DFT results

crystal & space group & case & theory & remark & result \\
\hline
Ag1 Mg1 Zr1 & - & (110) slab, thickness ≈ 12 Å, indices referred to the ordered cell, Zn substituted for the outermost Ag & PBEsol & - & electron work function 4.0 eV \\
ZrCoPt2 & P4/mmm & neutral Zr vacancy, 32-atom cell, from the pure elements & r²SCAN+rVV10 & - & E$_{form}$ 3.9 eV \\
K2HfNbO6 & Fm-3m & Ba substituting for K, 1 in 8 & PBEsol & - & N(E) within ~0.4 eV of E$_F$ 0.432 states/eV per atom \\
La3Pd4 & R-3 & - & r2SCAN & - & N(E) within ~0.4 eV of E$_F$ 0.579 states/eV per atom \\
Re2 S1 Se1 Te2 & P-1, No. 2 & 2D form, 2L & rVV10 & - & directionally averaged hole effective mass (harmonic mean) 1.593 mₑ \\
Ni2 Sr1 Zn3 & P6/mmm, No. 191 & - & PET-OMat-S (machine-learned potential) & - & G$_H$ 36.14 GPa; VRH Young's modulus 93.84 GPa; single-crystal elastic constant C11 110.9 GPa; single-crystal elastic constant C12 44.93 GPa; single-crystal elastic constant C13 65.59 GPa; single-crystal elastic constant C33 137.2 GPa \\
B1 Br5 Sc2 Y2 & C2/m, No. 12 & neutral yttrium antisite on the scandium site, 30-atom supercell, elemental reference states & HSE06 & doubtful: it includes the strain energy of another functional's geometry & E$_{form}$ -0.2 eV \\
Al3 Co2 Cu4 Pt1 & P3m1, No. 156 & neutral cobalt-site vacancy (11-fold site), 30-atom supercell, elemental reference states & r²SCAN+rVV10 & - & E$_{form}$ -0.2 eV \\
Ge3 Mo1 Ni2 & Pmc2$_1$, No. 26 & bismuth atom occupying a germanium lattice site (next to 4 Mo and 2 Ni), sublattice concentration 1/12 & r2SCAN & - & a-axis length 3.555 Å; b 8.983 Å; unit cell dimension c 5.440 Å; avg. dopant–NN distance (6 neighbors) 2.640 Å; lattice volume change on a per-atom basis 3.163 % \\
Ge1 O8 Zr3 & I-42m, No. 121 & tin atom occupying a zirconium lattice site (8-fold site), sublattice concentration 1/6 & r2SCAN & - & a-axis length 5.016 Å; unit cell dimension c 10.47 Å; avg. dopant–NN distance (8 neighbors) 2.198 Å; lattice volume change on a per-atom basis -0.297 % \\
GaBAs2 & P3m1 & neutral As vacancy (next to 1 B and 3 Ga), 36-atom cell, from the pure elements & r2SCAN & - & E$_{form}$ 1.6 eV \\
Sc1 Zn2 & P6/mmm, No. 191 & (11-20) surface, thickness t = 6.4 Å & LDA & - & electron work function 4.3 eV \\